the reaction IrCp(CO)2* → Ir(cyclo[CCHCHCHCH])(CO)2* + H* on Ir(111) precovered with 5.6 CO per nm², 1.61 nm² cell / harmonic transition-state theory on r2SCAN+rVV10//rev-vdW-DF2 (remark: the same calculation in rev-vdW-DF2 missed its lab check on clean surfaces' barriers; an adsorbate's ring lies on the surface, and has nearly left its metal; may be too fast, as any rise to the separated fragments isn't counted) / log10(k_f/s⁻¹) at 200 °C: 8.5 / log10(k_f/s⁻¹) at 300 °C: 9.4 / log10(k_f/s⁻¹) at 400 °C: 10.1
the reaction RhCp(CO)2* → Rh(cyclo[CCHCHCHCH])(CO)2* + H* on Rh(111) precovered with 7.6 CO per nm², 1.57 nm² cell / harmonic transition-state theory on rev-vdW-DF2 (remark: this method missed its lab check on clean surfaces' barriers; may be too fast, as any rise to the separated fragments isn't counted) / log10(k_f/s⁻¹) at 200 °C: 0.8 / log10(k_f/s⁻¹) at 300 °C: 2.9 / log10(k_f/s⁻¹) at 400 °C: 4.4 / log10(reaction probability per collision from the gas) at 300 °C, site blocking by the layer ignored: 0.0